Computed values

Q: What does r2SCAN+rVV10 give for trigonal Ba$_2$TaRhSe$_6$ (No. 164)?
A: The density is 6.64 g/cm³, the formation energy with respect to competing phases is 18 meV atom⁻¹ and the E$_{coh}$ is 4.90 eV atom⁻¹.

Q: What does r2SCAN meta-GGA give for orthorhombic Ca$_2$Co$_3$Ge$_5$ (No. 72)?
A: The density is 6.32 g/cm³, the formation energy with respect to competing phases is 31 meV atom⁻¹, the E$_{coh}$ is 4.13 eV atom⁻¹ and the DOS(E$_F$) is 0.34 per eV per atom.